* Sn2CTe6 in C222: HSEsol (remark: doubtful: the step to a band edge, which was taken from another method's bands, may not hold here) theoretical electronic band gap 0.00 eV
* BaCaF4 in P4/mmm, tetragonal, +2% biaxial strain parallel to (001): DFT (r2SCAN) volume 16.9 A^3/atom
* W2Ti2Si3Ge in Pmm2, +1% biaxial strain in the (010) plane: DFT-PBE theoretical electronic band gap 0.00 eV
* hexagonal WC in P-6m2, hexagonal: DFT (LDA) basal-plane ρλ 23.75 10⁻¹⁶ Ω m², ρ0λ along c 27.88 10⁻¹⁶ Ω m²
* dhcp Al: CHGNet 0.3.0 (machine-learned potential) G_Hill 11.05 GPa, VRH Young's modulus 31.01 GPa, energy relative to fcc 0.61 meV per atom, Hill-averaged Poisson ratio 0.403, polycrystalline P-wave velocity 5.018 km/s, polycrystalline transverse sound velocity 2.023 km/s [measured: Al (Fm-3m): Young's modulus 68.9 GPa (wire), Poisson's ratio 0.33 (cast), longitudinal speed of sound 6400 m/s (298 K), transverse speed of sound 3.1 km/s (273 K); Al (fcc, Fm-3m): shear modulus 26 GPa]
* Ni3Zn2Al in P4/mmm: DFT-PBE average DOS within approximately ±0.2 eV of the Fermi level 0.495 states/eV per atom
* NaCrWS4 in P2/m, monoclinic: PET-OMat-S (machine-learned potential) formation energy -0.70 eV/atom
* ZnTe in P6422, hexagonal: bond-order (force field) (remark: doubtful: it relaxed to a cell whose proportions differ from the given one's by over 8%) lowest optical phonon frequency at Γ (imaginary shown as negative) 35.67 1/cm
* ScSbO4 in I41/amd, tetragonal: DFT (LDA) elastic stiffness c33 337.3 GPa, elastic stiffness c44 67.75 GPa, Hill-averaged Poisson ratio 0.382, polycrystalline P-wave velocity 6.519 km/s, polycrystalline transverse sound velocity 2.845 km/s, elastic-constant Debye temperature TD 411.1 K
* GaAl6As6Bi in R3m, rhombohedral: DFT-PBE average DOS within approximately ±0.4 eV of the Fermi level 0.052 states/eV per atom
* trigonal Te, +1% biaxial strain parallel to (0001): DFT-PBE perpendicular strain ε⊥ along the (0001) normal -0.659 %
* Ti2NbMoN4 in P3m1, trigonal, +1% uniaxial deformation along [1-100]: SevenNet-l3i5 (machine-learned potential) volume 10.6 A^3/atom